Q: What does PBEsol ΔSCF on r2SCAN+rVV10 geometries give for a C atom (in C3H9HfO3; bonded to 3 H and O; one of 3 alike) of the adsorbed product of the step O-H* + Hf(OMe)4 → O-Hf(OMe)3* + MeOH on hydroxylated monoclinic HfO2(-111), with 2.3 terminal OH and 2.3 bridging OH per nm² (coverage 0.76 per nm²) (remark: not checked against measurements; the product may have lower forms)?
A: The C 1s XPS chemical shift from C bound to 3 H and one O in gas-phase hafnium(IV) methoxide is -0.02 eV.

Q: What does transition-state theory on rev-vdW-DF2//r2SCAN+rVV10 give for the reaction Mo(cht)(CO)2* + H2 → Mo(cht)(CO)(H2)* + CO on amorphous Si3N4 (4.3 NH2/nm², 4.3 NH/nm²) after the reaction Mo(cht)(CO)3 → Mo(cht)(CO)2* + CO (1.16 nm² surface unit cell, gas-phase pressure of 10 Pa) (remark: not checked against measurements; its edge-sharing tetrahedra may be unusually reactive; one patch of a glass that a learned potential made; the slab has a lower form; with estimated vibrations)?
A: The log10 of the net rate per site in s⁻¹ at 150 °C, ignoring competing reactions is -20.3, the log10 of the net rate per site in s⁻¹ at 250 °C, ignoring competing reactions is -15.8, the log10 of the net rate per site in s⁻¹ at 350 °C, ignoring competing reactions is -12.7 and the log10 of the net rate per site in s⁻¹ at 450 °C, ignoring competing reactions is -10.4.

Q: What does r2SCAN+rVV10 give for yttrium-doped TiO2 anatase with interstitial hydrogen (1 Y in place of Ti and 1 H_int in 8 formula units) (most stable configuration found, fully relaxed cell) (remark: this method missed its lab check; these methods wrongly put other TiO2 phases below rutile)?
A: The relative phase energy E − E(rutile) is 4.8 meV per formula unit.

Task: estimate the DFT-PBEsol result for the [001] step on the (110) surface of nickel monoaluminide (NiAl) (Pm-3m) (unreconstructed single-layer step, vicinal (430) surface, terrace width 14.2 Å, most stable edge termination in PBEsol at mid-range chemical potentials, lowest-coordinated atom 8-fold Al, excess of 0.5 Al atoms per period relative to bulk plus terraces, for the 11-fold coordinated Al atom (cutoff 2.98 Å)).
Answer: outward relaxation perpendicular to the vicinal surface relative to the bulk-terminated position 0.14 angstrom and mean signed deviation of bond lengths from their bulk values 1.3 %